| formula | symmetry | case | method | ρ$_{ab}$ (phonon-limited, 300 K) [μΩ·cm] | phonon resistivity ρ$_{ph}$ parallel to c at T = 300 K [μΩ·cm] | total EPC strength λ | electron mean free path at 300 K [nm] |
|---|---|---|---|---|---|---|---|
| hexagonal Zr$_{4}$B$_{2}$TeSe | P$\bar{6}$m2 | on the lattice of Zr4C2TeSe | r2SCAN meta-GGA | 27.27 | 79.83 | 0.465 | 4.626 |